Ba9SnO10 (P21)
functional: DFT-PBEsol
formation energy from the elements: -2.48 eV atom⁻¹

film of barium chloride (001) (Pnma) on barium disilicate (100) (Pnma)
functional: r2SCAN+rVV10
work per unit area to separate the interface into two free surfaces: 0.838 J/m^2
minimum interfacial distance: 2.66 angstrom
interfacial dipole: 1.26 eV

Hf3In (Pm-3m)
functional: DFT-r2SCAN
shear modulus G: 67 GPa
Young's modulus of elasticity: 167 GPa

SrCdAsF (P4/nmm)
functional: DFT-HSE06
calculated band gap Eg: 1.71 eV

film of carbon(100) (Fd-3m) on Si3Ge(110) (P-4m2) [diamond structure (100)]
functional: r2SCAN+rVV10
minimum interfacial distance: 1.85 angstrom

Fm-3m NaF(100) on C2/c GdNbO4(110)
functional: r2SCAN+rVV10 with HSE06 band edges
remark: 4f levels left out
barrier height for holes going from NaF to GdNbO4: -2.90 eV
barrier height for electrons going from GdNbO4 to NaF: 0.746 eV

CaSi on ZnS(001)
functional: r2SCAN with HSE06 band edges
remark: this method failed a lab check: a barrier's change between two contacts on one III–V crystal; this method failed a lab check: a barrier's change between two nitrides or other such compounds on Si or Ge
n-type SBH: 0.756 eV
p-type SBH: 2.60 eV

V2CrFe (Fm-3m)
functional: DFT-r2SCAN
V/N: 12.7 Å³ per atom

ruthenium aluminide (110) (Pm-3m)/tin selenide (100) (Pnma) contact
functional: r2SCAN+rVV10 with HSE06 band edges
remark: this method failed a lab check: a barrier's change between two metals on one substrate
n-type SBH: 0.147 eV
p-type SBH: 0.836 eV

magnesium aluminate (111) (Fd-3m) deposited on tungsten diselenide (0001) (P6_3/mmc)
functional: r2SCAN+rVV10 with HSE06 band edges
barrier height for holes going from MgAl2O4 to WSe2: -0.504 eV
barrier height for electrons going from WSe2 to MgAl2O4: 5.35 eV

Mo2Ni3P (R-3m)
functional: DFT-r2SCAN
bulk modulus B: 272 GPa

HoCoNi2B2 (221) (Cmmm), no spin
functional: DFT (LDA)
E_surf: 2.40 J/m^2

strontium disulfide (112) (I4/mcm) deposited on zinc chromite (110) (Fd-3m)
functional: r2SCAN+rVV10 with HSE06 band edges
barrier height for holes going from SrS2 to ZnCr2O4: 1.70 eV
barrier height for electrons going from ZnCr2O4 to SrS2: -0.177 eV

ZnGa2GeP4 (P-42m)
functional: DFT-r2SCAN
formation energy from the elements: -0.39 eV atom⁻¹

film of titanium(10-11) (P6_3/mmc) on AlGaAs2(100) (P-4m2) [zincblende (110)]
functional: r2SCAN+rVV10
remark: this method failed a lab check: work of separation
work per unit area to separate the interface into two free surfaces: 2.73 J/m^2

I41/a CaWO4(001) on C2/c Y2MoO6(010)
functional: r2SCAN+rVV10 with HSE06 band edges
barrier height for holes going from CaWO4 to Y2MoO6: -0.695 eV
barrier height for electrons going from Y2MoO6 to CaWO4: 1.55 eV